Formula & Case & Functional & Remark & Result \\
\hline
InGaZnO$_{4}$ quenched into the amorphous state at 270 K ps⁻¹ & Zn atom (bonded to 4 O at 1.94 to 2.02 Å), pristine, quenched model 6 & LAK on r2SCAN geometries & such values missed their lab check; a learned potential made the glass; the sign means little, as η is near 1 & quadrupole coupling C_Q of ⁶⁷Zn -18.6 MHz \\
amorphous In-Zn-O with In:Zn = 1:3 & Zn atom (bonded to 5 O at 2.00 to 2.16 Å), pristine, quenched model 2 & r2SCAN with semicore states & such values missed their lab check; a learned potential made the glass & quadrupole coupling C_Q of ⁶⁷Zn 19.3 MHz \\
amorphous In-Zn-O with In:Zn = 2:1 & Zn atom (with a share of the trapped electrons; neighbours O at 1.98, 2.00 and 2.09 Å; nearest metal In at 2.58 Å; 1.82 Å from the defect) at an O vacancy (charge 0; the missing O was bonded to 3 In and 1 Zn; nearest metals In at 1.7 Å, Zn at 1.8 Å, In at 2.2 Å, In at 3.0 Å and In at 3.3 Å) & HSE06 on r2SCAN geometries & such values missed their lab check; a learned potential made the glass; it may ionize in a larger cell & quadrupole coupling C_Q of ⁶⁷Zn -21.7 MHz; field-gradient asymmetry η 0.08 \\